La3Pt9ZnB2 (lanthanum platinum zinc boride) (P-3m1, trigonal), chlorine-on-boron substitution, 1 in 4 | PBEsol | substitution energy: 1.23 eV
ordered Mg0.5Hg0.25Zn0.25Te (Pm, monoclinic), iodine-on-tellurium substitution (next to 1 Hg, 1 Mg and 2 Zn), 1 in 16 | AM05 | substitution energy: 0.71 eV